DFT results

1. amorphous InGaZnO4 (cooled at 3 K/ps), Ga atom (bonded to 4 O at 1.85 to 1.87 Å), defect-free, quenched sample 8: r2SCAN with semicore states (remark: such values missed their lab check; a learned potential made the glass) quadrupole coupling C_Q of ⁷¹Ga 10.7 MHz
2. non-crystalline In–Ga–Zn oxide with [In]:[Ga]:[Zn] = 1:1:2, Ga atom (bonded to 5 O at 1.93 to 2.00 Å), defect-free, quenched sample 1: r2SCAN with semicore states (remark: such values missed their lab check; a learned potential made the glass) quadrupole coupling C_Q of ⁷¹Ga 19.9 MHz
3. a-GaZnO (Ga:Zn = 1:2), Ga atom (bonded to 4 O; 3.35 Å from the defect) at interstitial H (charge -1; as a hydroxyl; nearest metals Ga at 2.4 Å, Zn at 2.5 Å, Zn at 2.5 Å, Zn at 2.6 Å and Zn at 3.0 Å): LAK on r2SCAN geometries (remark: such values missed their lab check; a learned potential made the glass; it may ionize in a larger cell; metals trap two of the electrons, and in HSE06 such forms are almost never as stable as charge +1; the sign means little, as η is near 1) quadrupole coupling C_Q of ⁷¹Ga -11.7 MHz
4. a-InGaO (In:Ga = 1:5), Ga atom (bonded to 5 O at 1.88 to 2.18 Å), defect-free, quenched sample 2: LAK on r2SCAN geometries (remark: such values missed their lab check; a learned potential made the glass) quadrupole coupling C_Q of ⁷¹Ga -8.2 MHz
5. a-GaZnO (Ga:Zn = 1:1), Ga atom (bonded to 5 O; 3.27 Å from the defect) at an O vacancy (charge 0; the missing O was bonded to 3 Ga; nearest metals Ga at 1.5 Å, Ga at 1.7 Å, Ga at 2.7 Å, Zn at 3.1 Å and Zn at 3.2 Å): LAK on r2SCAN geometries (remark: such values missed their lab check; a learned potential made the glass) quadrupole coupling C_Q of ⁷¹Ga -19.8 MHz
6. non-crystalline In–Ga–Zn oxide with [In]:[Ga]:[Zn] = 4:2:3, Ga atom (bonded to 5 O; 3.87 Å from the defect) at an O vacancy holding two H (charge 0; as two H on metals; the missing O was bonded to 3 In and 1 Zn; nearest metals Zn at 2.1 Å, In at 2.2 Å, In at 2.3 Å, In at 2.5 Å and Zn at 3.1 Å): LAK on r2SCAN geometries (remark: such values missed their lab check; a learned potential made the glass) quadrupole coupling C_Q of ⁷¹Ga 8.7 MHz
7. a-InGaO (In:Ga = 1:1), Ga atom (neighbours O at 1.84, 1.85 and 1.85 Å; H at 1.61 Å; nearest metal Ga at 3.02 Å; 1.61 Å from the defect) at an O vacancy holding two H (charge 0; as two H on metals; the missing O was bonded to 2 In and 1 Ga; nearest metals Ga at 1.9 Å, In at 2.1 Å, In at 2.2 Å, Ga at 3.6 Å and In at 3.7 Å): DFT-r2SCAN (remark: such values missed their lab check; a learned potential made the glass) quadrupole coupling C_Q of ⁷¹Ga 12.5 MHz, field-gradient asymmetry η 0.46
8. amorphous Ga-Zn oxide (Ga:Zn = 2:1), Ga atom (with a share of the trapped electrons; neighbours O at 1.89 and 1.90 Å; H at 1.58 Å; nearest metal Ga at 2.40 Å; 1.3 Å from the defect) at an O vacancy holding one H (charge -1; as H on metal; the missing O was bonded to 2 Ga and 1 Zn; nearest metals Ga at 1.3 Å, Ga at 2.0 Å, Zn at 2.1 Å, Ga at 3.1 Å and Ga at 3.3 Å): HSE06 on r2SCAN geometries (remark: such values missed their lab check; a learned potential made the glass; metals trap two of the electrons, and in HSE06 such forms are almost never as stable as charge +1) quadrupole coupling C_Q of ⁷¹Ga -21.7 MHz, field-gradient asymmetry η 0.88
9. non-crystalline In–Ga–Zn oxide with [In]:[Ga]:[Zn] = 1:4:1, Ga atom (bonded to 4 O at 1.80 to 2.00 Å), defect-free, quenched sample 2: r2SCAN with semicore states (remark: such values missed their lab check; a learned potential made the glass; the sign means little, as η is near 1) quadrupole coupling C_Q of ⁷¹Ga -28.0 MHz
10. amorphous In-Ga-Zn oxide (In:Ga:Zn = 2:2:1), Ga atom (bonded to 4 O; 3.59 Å from the defect) at interstitial H (charge +1; as a hydroxyl; nearest metals Ga at 2.3 Å, Zn at 2.5 Å, Zn at 2.9 Å, In at 3.0 Å and In at 3.1 Å): HSE06 on r2SCAN geometries (remark: such values missed their lab check; a learned potential made the glass) quadrupole coupling C_Q of ⁷¹Ga 15.5 MHz
11. amorphous Ga2O3, Ga atom (bonded to 5 O; 3.48 Å from the defect) at an O vacancy holding one H (charge +1; as H on metal; the missing O was bonded to 3 Ga; nearest metals Ga at 1.7 Å, Ga at 1.9 Å, Ga at 2.5 Å, Ga at 3.1 Å and Ga at 3.5 Å): LAK on r2SCAN geometries (remark: such values missed their lab check; a learned potential made the glass) quadrupole coupling C_Q of ⁷¹Ga -14.7 MHz
12. non-crystalline In–Ga–Zn oxide with [In]:[Ga]:[Zn] = 1:3:2, Ga atom (bonded to 4 O; 3.11 Å from the defect) at an O vacancy (charge 0; the missing O was bonded to 1 In, 1 Ga and 1 Zn; nearest metals Zn at 1.5 Å, Ga at 1.6 Å, In at 2.5 Å, Ga at 3.1 Å and Ga at 3.1 Å): LAK on r2SCAN geometries (remark: such values missed their lab check; a learned potential made the glass) quadrupole coupling C_Q of ⁷¹Ga 16.6 MHz
13. non-crystalline In–Ga–Zn oxide with [In]:[Ga]:[Zn] = 2:3:1, Ga atom (bonded to 4 O at 1.82 to 1.88 Å) (the higher in coupling of 2 such), defect-free, quenched sample 1: DFT-r2SCAN (remark: such values missed their lab check; a learned potential made the glass; the sign means little, as η is near 1) quadrupole coupling C_Q of ⁷¹Ga 14.7 MHz, field-gradient asymmetry η 0.99
14. non-crystalline In–Ga–Zn oxide with [In]:[Ga]:[Zn] = 3:1:2, Ga atom (bonded to 4 O; 3.25 Å from the defect) at an O vacancy (charge 0; the missing O was bonded to 2 In and 2 Zn; nearest metals Zn at 1.7 Å, In at 2.0 Å, Zn at 2.3 Å, In at 2.5 Å and In at 3.2 Å): LAK on r2SCAN geometries (remark: such values missed their lab check; a learned potential made the glass; it may ionize in a larger cell) quadrupole coupling C_Q of ⁷¹Ga 18.4 MHz
15. non-crystalline In–Ga–Zn oxide with [In]:[Ga]:[Zn] = 2:1:3, Ga atom (neighbours O at 1.84, 1.85 and 1.86 Å; H at 1.61 Å; nearest metal In at 3.03 Å; 1.61 Å from the defect) at an O vacancy holding two H (charge 0; as two H on metals; the missing O was bonded to 1 In, 1 Ga and 2 Zn; nearest metals Ga at 1.9 Å, Zn at 2.1 Å, Zn at 2.1 Å, In at 2.4 Å and Zn at 3.3 Å): HSE06 on r2SCAN geometries (remark: such values missed their lab check; a learned potential made the glass) quadrupole coupling C_Q of ⁷¹Ga 14.6 MHz, field-gradient asymmetry η 0.68
16. amorphous In-Ga-Zn oxide (In:Ga:Zn = 3:1:1), Ga atom (bonded to 4 O at 1.85 to 1.89 Å), defect-free, quenched sample 4: DFT-r2SCAN (remark: such values missed their lab check; a learned potential made the glass) quadrupole coupling C_Q of ⁷¹Ga 27.6 MHz, field-gradient asymmetry η 0.57
17. amorphous In-Ga oxide (In:Ga = 1:2), Ga atom (bonded to 5 O; 2.45 Å from the defect) at interstitial H (charge +1; as a hydroxyl; nearest metals Ga at 2.4 Å, Ga at 2.4 Å, Ga at 2.7 Å, Ga at 2.8 Å and Ga at 3.0 Å): HSE06 on r2SCAN geometries (remark: such values missed their lab check; a learned potential made the glass; includes a lasting rearrangement of the glass; the sign means little, as η is near 1) quadrupole coupling C_Q of ⁷¹Ga 10.9 MHz
18. non-crystalline In–Ga–Zn oxide with [In]:[Ga]:[Zn] = 3:2:1, Ga atom (bonded to 4 O at 1.78 to 1.90 Å), defect-free, quenched sample 2: HSE06 on r2SCAN geometries (remark: such values missed their lab check; a learned potential made the glass) quadrupole coupling C_Q of ⁷¹Ga -23.3 MHz
19. non-crystalline In–Ga–Zn oxide with [In]:[Ga]:[Zn] = 2:1:1, Ga atom (bonded to 5 O; 3.92 Å from the defect) at an O vacancy (charge +2; the missing O was bonded to 2 In, 1 Ga and 1 Zn; nearest metals Zn at 2.2 Å, Ga at 2.4 Å, In at 2.4 Å, In at 2.6 Å and Zn at 3.5 Å): DFT-r2SCAN (remark: such values missed their lab check; a learned potential made the glass) quadrupole coupling C_Q of ⁷¹Ga 11.5 MHz, field-gradient asymmetry η 0.17
20. non-crystalline In–Ga–Zn oxide with [In]:[Ga]:[Zn] = 1:1:4, Ga atom (bonded to 4 O; 3.58 Å from the defect) at interstitial H (charge -1; as H on metal; nearest metals In at 1.8 Å, In at 2.0 Å, Zn at 3.0 Å, Zn at 3.0 Å and Zn at 3.2 Å): HSE06 on r2SCAN geometries (remark: such values missed their lab check; a learned potential made the glass; usually not the lowest form at this charge; includes a lasting rearrangement of the glass) quadrupole coupling C_Q of ⁷¹Ga -11.7 MHz